DFT-HSE06 gives vanadium incorporated on the Zr sublattice in monoclinic zirconium(IV) oxide (charge -2, spin 3/2, about C1 symmetry, nucleus: Zr with 7 O at 2.03 to 2.28 Å, 3.14 Å from the atom with the most spin) (remark: hardly checked against measurements for such a metal; the isotropic part lacks core polarization) an axial ⁹¹Zr hyperfine coupling b (A∥ = a + 2b) of -0.17 MHz.